| Formula | Symmetry | System | Method | Result |
|---|---|---|---|---|
| SnAg$_2$MgS$_4$ | P$\bar{4}$2m | - | DSH | theoretical band gap 2.25 eV |
| AlNi$_2$Fe$_2$ | R$\bar{3}$m | - | GGA-PBEsol | bulk modulus 187 GPa |
| Ge$_2$Sb$_2$S$_2$Te$_3$ | R3m | - | rev-vdW-DF2 | bulk modulus 34 GPa |
| TaNb3V4Al4 | Pmm2 | -0.5% biaxial strain in the (001) plane | HSE | density of states within about 0.4 eV of the Fermi level 0.577 states/eV per atom; energy relative to the unstrained cell 0.726 meV/atom; mean in-plane stress, positive in tension -1.694 GPa |
| VTa$_2$TiC$_2$ | Pm | - | PET-OMAD-S (machine-learned potential) | volume 12.6 Å³/atom |
| TiCaTeO$_6$ | P312 | - | HSE | theoretical smallest direct gap 4.567 eV |
| ZnRb$_2$Se$_2$ | Ibam | - | GGA-PBEsol | formation energy -1.02 eV/atom |
| ZnRhCa | Imma | - | PET-OMAD-S (machine-learned potential) | volume 17.5 Å³/atom |